[B3LYP-D4/C-PCM with no outer waters] aqueous [Mn(NO3)(H2O)5]⁺, octahedral, sextet, ligand bound by 1 O; ligand, in any protonation state: nitrate: Mn–ligand bond length (O donor) = 2.218 Å, shortest Mn–OH2 bond length = 2.205 Å, Mn–H2O bond length (max) = 2.217 Å